First-principles data

BaInPt2 (space group P6_3/mmc, #194), point defect Sr_Ba, 1 in 8 / optPBE-vdW (remark: doubtful) / density of electronic states g(E) within roughly 0.4 eV on either side of the Fermi level 0.401 states/eV per atom
AlCoHf (space group P31m, #157) / r2SCAN+rVV10 / density of electronic states g(E) within roughly 0.4 eV on either side of the Fermi level 0.654 states/eV per atom
CaIn2SnTe4 (space group P2/m), Pb substituting for In (site 2 of 2), 1 in 8 / optB86b-vdW / density of electronic states g(E) within roughly 0.4 eV on either side of the Fermi level 0.418 states/eV per atom
SrMg4La (space group F-43m), neutral Mg interstitial, 24-atom cell / HSE06 / density of electronic states g(E) within roughly 0.4 eV on either side of the Fermi level 0.621 states/eV per atom
Sr2Pt4NiSi3 (space group P-4m2), neutral Si vacancy (5-fold site), 30-atom cell / HISS / density of electronic states g(E) within roughly 0.4 eV on either side of the Fermi level 0.407 states/eV per atom
Au2MgY (space group Fm-3m, #225), point defect In_Au, 1 in 16 / HSE06 / density of electronic states g(E) within roughly 0.4 eV on either side of the Fermi level 0.444 states/eV per atom
BaIrNiSi2 (space group I-4m2, #119), point defect Mn_Ir, 1 in 5 / PBEsol / density of electronic states g(E) within roughly 0.4 eV on either side of the Fermi level 0.521 states/eV per atom
Nb2TaW3 (space group P2/m, #10) / PBEsol / density of electronic states g(E) within roughly 0.4 eV on either side of the Fermi level 0.711 states/eV per atom